DFT results

Within DFT (PBEsol), Fe substituting for Ru in RuAl6 (Cmcm) (1 in 4) is found to have a substitution energy of 0.81 eV.
Within DFT (PBEsol), an O_S center in stannite Cu2HgGeS4 (I-42m) (substitution level 1/16) is found to have a substitution energy of -0.60 eV.